DFT results

r²SCAN predicts that Y4CuAg2Zn [R-3m] has a calculated energy gap of 0.0 eV.